Computed values

According to r2SCAN with spin-orbit coupling, by independent particles and with the shift to G0W0's gap, monoclinic Zn₂Cd₂TeSe₃ (No. 5) (gap: G0W0, wavelength: 589, thickness: 500) (remark: rough) has an absorption coefficient at 589 nm with spin-orbit coupling of 2.11 per μm.